Computed values

PET-OMat-S (machine-learned potential) predicts that PtPdMg$_{2}$Sr$_{2}$Si$_{4}$ [C222] has a transverse speed of sound in a polycrystal of 2.962 km/s and an elastic Debye temperature of 361.5 K.

GW (G0W0@r²SCAN) predicts that SnSiO$_{4}$ [Cmmm] (biaxially strained by -3% in the (001) plane) has a calculated smallest direct gap of 5.285 eV.

rev-vdW-DF2 gives Ru$_{3}$W [P4/mmm] (remark: doubtful) a mean Fermi velocity of 4.480 10⁵ m/s.

r²SCAN predicts that AuSr$_{2}$O$_{2}$Br [R$\bar{3}$m] has a density of 5.749 g/cm³, a mean distance to the nearest neighbour of 2.359 Å, a lattice constant a of 4.081 Å, a lattice constant c of 29.09 Å and a mean distance from the Br site to its 12 nearest neighbours of 3.483 Å.

r²SCAN+D3(BJ) gives Si3GeTe4I4 [P1] a density of 4.531 g/cm³, a mean distance to the nearest neighbour of 2.450 Å, a lattice constant a of 7.798 Å, a lattice constant b of 7.867 Å, a lattice constant c of 8.039 Å and a mean distance from Si to its 4 nearest neighbours of 2.465 Å.

r²SCAN predicts that BaAu3 [R-3m] has a density of 11.51 g/cm³, a mean distance to the nearest neighbour of 2.934 Å, a lattice constant a of 4.740 Å, a lattice constant c of 16.20 Å and a mean distance from the Au site to its first shell of neighbours of 2.917 Å.

r²SCAN gives Ga$_{4}$SiO$_{8}$ [C2/m] (biaxially strained by +3% in the (001) plane) an energy relative to the unstrained cell of 20.61 meV/atom and a mean in-plane stress, positive in tension of 10.29 GPa.

MS2 gives Al$_{3}$InSb$_{2}$P$_{2}$ [P3m1] a mean electron effective mass of 0.15 m_e.

GGA-PBEsol gives AgCsS [P$\bar{6}$m2] a bulk modulus of 37 GPa.

EAM (force field) gives Au$_{3}$AgTa$_{6}$ [Amm2] (remark: doubtful: it relaxed to a cell whose proportions differ from the given one's by over 8%) a volume of 18.2 Å³/atom.

GGA-PBEsol predicts that Sn$_{3}$TiS$_{8}$ [R$\bar{3}$m] (remark: without LO-TO splitting) has a highest zone-center phonon frequency of 329 cm-1.

HISS predicts that Zn2GaAl [C2/m] (at 16 GPa) (remark: without LO-TO splitting) has a highest zone-center phonon frequency of 328 cm-1.

r²SCAN gives Sn4As7N [R3] a formation energy of 0.12 eV/atom.

HSE predicts that K2MnCl5Br [I4mm] (remark: without LO-TO splitting) has a highest zone-center phonon frequency of 357 cm-1.

r²SCAN gives chalcopyrite BeSiN$_{2}$ a formation energy of -1.40 eV/atom.

HSE predicts that RbAsCl$_{3}$F [P1] (-4.5% equibiaxial strain in (001), other strain components zero) has a calculated smallest direct gap of 4.730 eV.